Computed values

Formula & System & Theory & Remark & Hf 4f7/2 XPS binding energy referred to the vacuum level of the surface before adsorption and calibrated to a single measured peak [eV] \\
\hline
surface-fluorinated (-111)-oriented monoclinic HfO2 (fluorine areal density 18.3 nm⁻²) & surface Hf atom (bonded to 3 O and 5 F; 2.1 Å below the adsorbate-free surface's top heavy atom) beside intact adsorbed HfCl4, coverage 0.76 per nm² & HSE06 ΔSCF on r2SCAN+rVV10 geometries & its lab check passed, but had no case like this; the surface is metastable, as it has a lower form; partly dissociated, with a bond stretched by over 18%; its calibration, in a metal, may not carry over; a bond of the surface opens; less sure for a transition metal in a compound & 25.08 \\